DFT results

clean Cu(100) single-crystal surface, ordered monolayer of the alkyne C6H10 (R-C≡CH → RCC* + ½ H2, R = butyl), 5.26 × 10¹⁴ molecules/cm², 2 per cell by r²SCAN+rVV10 on rev-vdW-DF2 geometries (remark: not checked against measurements) → reaction energy per molecule relative to the uncoated surface and gas-phase molecules (negative = favorable) -1.58 eV, work function of the bare surface 4.66 eV
alpha-phase Al<sub>2</sub>O<sub>3</sub> with a clean exposed (0001) plane, ordered monolayer of the amine C6H7N (R-NH2 → RNH2*, R = phenyl), 5.11 × 10¹⁴ molecules/cm², 2 per cell by BEEF-vdW on rev-vdW-DF2 geometries (remark: not checked against measurements) → reaction energy per molecule relative to the uncoated surface and gas-phase molecules (negative = favorable) -0.95 eV
bare Mo(110), ordered monolayer of the alcohol C18H38O (R-OH → RO* + ½ H2, R = octadecyl), 4.77 molecules per nm², 1 per cell by optB88-vdW on rev-vdW-DF2 geometries (remark: not checked against measurements) → reaction energy per molecule relative to the uncoated surface and gas-phase molecules (negative = favorable) -3.77 eV
clean W(110) single-crystal surface, ordered monolayer of the carboxylic acid C12H24O2 (R-COOH → RCOO* + ½ H2, R = undecyl), 3.54 × 10¹⁴ molecules/cm², 1 per cell by r²SCAN+rVV10 on rev-vdW-DF2 geometries (remark: not checked against measurements; a carboxylate has bent over, and binds through its carbon too) → reaction energy per molecule relative to the uncoated surface and gas-phase molecules (negative = favorable) -3.26 eV
(-111) face of bare monoclinic HfO<sub>2</sub>, ordered monolayer of the carboxylic acid C12H24O3 (R-COOH → RCOO* + H*, R = 11-hydroxyundecyl, H* on a surface anion), 2.29 × 10¹⁴ molecules/cm², 1 per cell by r²SCAN+rVV10 on rev-vdW-DF2 geometries (remark: not checked against measurements) → reaction energy per molecule relative to the uncoated surface and gas-phase molecules (negative = favorable) -3.69 eV
(001) face of bare monoclinic WO<sub>3</sub>, ordered monolayer of the alcohol C8H18O (R-OH → RO* + H*, R = octyl, H* on a surface anion), 1.84 × 10¹⁴ molecules/cm², 1 per cell by optB88-vdW on rev-vdW-DF2 geometries (remark: not checked against measurements; protons moved, so the layer isn't quite the equation's product) → reaction energy per molecule relative to the uncoated surface and gas-phase molecules (negative = favorable) -2.10 eV
bare wurtzite ZnO(10-10), ordered monolayer of the thiol C18H38S (R-SH → RS* + H*, R = octadecyl, H* on a surface anion), 2.98 × 10¹⁴ molecules/cm², 1 per cell by BEEF-vdW on rev-vdW-DF2 geometries (remark: not checked against measurements) → reaction energy per molecule relative to the uncoated surface and gas-phase molecules (negative = favorable) -2.75 eV
bare (100)-oriented TiN surface, ordered monolayer of the phosphonic acid C2H7O3P (R-PO(OH)2 → RPO3H* + ½ H2, R = ethyl), 4.48 × 10¹⁴ molecules/cm², 2 per cell by rev-vdW-DF2 (remark: not checked against measurements) → reaction energy per molecule relative to the uncoated surface and gas-phase molecules (negative = favorable) -3.17 eV, ΔE<sub>rxn</sub> per unit area (vs uncoated surface + gas, negative if exothermic) -14.2 eV/nm², work function of the bare surface 3.18 eV